DFT results

| compound | space group | system | theory | remark | result |
|---|---|---|---|---|---|
| AlGeNi | F-43m | - | hybrid DFT (HSE06) | - | density of states within about 0.4 eV of the Fermi level 0.270 states/eV per atom |
| BaAg2Bi2 | P4/nmm | - | optB88-vdW | doubtful: it includes the strain energy of another functional's geometry | formation energy -0.38 eV/atom |
| Ge2SbSr5 | Fmmm | neutral strontium monovacancy (VSr) (9-fold site), 32-atom cell, from the pure elements | DFT (r2SCAN) | - | formation energy 1.70 eV |
| CsCu2K3P2 | Pm | - | DFT (r2SCAN) | - | lattice constant a 6.006 Å; lattice constant b 5.825 Å; lattice constant c 6.716 Å |
| CrPdAs | P-62m | (10-10) surface, 16.8 Å film | DFT (r2SCAN) | - | surface energy 1.02 J/m2 |
| Li3NaO8Ru4 | C2/m | - | MACE-MPA-0 (machine-learned potential) | - | volume 9.6 Å³/atom |
| AlO3Y perovskite | - | indium atom occupying an aluminum lattice site (InAl), 12.5% In | DFT-PBEsol | - | calculated widest gap near the Fermi level 5.417 eV; calculated gap between filled and empty levels 5.417 eV |
| Pd3NiZn2 | Cmmm | (010) surface, 19.0 Å film | DFT (r2SCAN) | - | density of states within about 0.2 eV of the Fermi level 0.445 states/eV per atom; largest spin moment on one atom 1.018 μB |